DFT results

Ga2TeS2 (I41md, #109); perturbation theory for the dielectric response (r²SCAN); electronic dielectric constant used for the polaron calculation 6.01
HgCd2S3 (Cc); perturbation theory for the dielectric response (r²SCAN); electronic dielectric constant used for the polaron calculation 6.54